LaBi3S6 [No. 11] | r2SCAN+rVV10 shifted to the HSE06 gap | RI (long-wavelength limit) 3.09 | electronic dielectric constant 9.53 | refractive index at a wavelength of 589 nm 3.54 | long-wavelength refractive-index anisotropy 0.063 | Δn(589 nm) 0.112 | photon energy hν at the 1 per micron onset of direct absorption 2.20 eV
Ni2CrTe3 [P21/m] | r2SCAN+rVV10 | normalized volume derivative of the magnetic moment, (V/M)(dM/dV) 0.80 | K 31.0 GPa
Rb3Co2PaO6 [No. 12] | r2SCAN+U | density of states effective mass for electrons 6.8 m₀ | effective density of states in the conduction band at 300 K 4.5e+20 cm⁻³ | energy separation to the next conduction band of the same spin 0.01 eV | separation between the spin-up and spin-down conduction band minima 0.07 eV | effective mass of a hole (m*h) 3.6 m₀ | DOS effective mass m*_DOS (holes) 3.4 m₀
Tl3TiOF5 [No. 1] | DFT-r2SCAN | EFG Vzz (Ti) -4.76 ×10²¹ V/m² | η of the EFG at Ti 0.32 | magnitude of e²qQ/h at the Ti site 28.4 MHz | highest pure quadrupole resonance frequency of titanium 6.03 MHz | EFG Vzz (O) -2.22 ×10²¹ V/m² | η of the EFG at O 0.51
C16H13Cl5CoN4 [No. 2] | r2SCAN+rVV10 | local magnetic moment on Co 2.49 μB
HfAuZn4 [P6/mmm] | DFT-r2SCAN (remark: metallic, and in good metals electrons carry most of the heat) | K/μ 2.70 | speed of sound (longitudinal) 4.00 km/s | transverse sound velocity 1.99 km/s | mean sound speed 2.23 km/s | characteristic Debye temperature Θ 265 K | κph,min 0.71 W m-1 K-1
Li4FeH6 [R-3c] | DFT-r2SCAN | EFG Vzz (Fe) 1.19 ×10²¹ V/m² | η of the EFG at Fe 0.00 | EFG Vzz (H) 0.85 ×10²¹ V/m² | η of the EFG at H 0.14 | magnitude of e²qQ/h at the H site 0.059 MHz | highest pure quadrupole resonance frequency of hydrogen 0.046 MHz
HgFeBr4 [No. 112] | DFT-HSE06 | calculated band-gap energy 2.3 eV